Calculated properties

formula, space group, case, theory, ionization potential (IP) [eV]
CsLiI₂(100) slab, #71, 11.7 Å film, PBEsol, 5.42